Computed values

thermal ALD of Ir on Ir(100) from Ir(acac)3, then O3, doses: 10 Pa for 2 s then 100 Pa for 10 s, with 5 s purges, acac: acetylacetonate | a mean-field microkinetic model on r²SCAN+rVV10//rev-vdW-DF2 (worse than guessing on published processes) (remark: this model missed its lab check; the model has no sink for the precursor's carbon, so any that stays limits growth; saturation is unsure, as dense layers rebuild the surface; self-limited growth) | net Ir atom uptake per ALD cycle at 200 °C: 1.0 atoms/nm² | net Ir atom uptake per ALD cycle at 300 °C: 0.86 atoms/nm² | net Ir atom uptake per ALD cycle at 400 °C: 0.82 atoms/nm²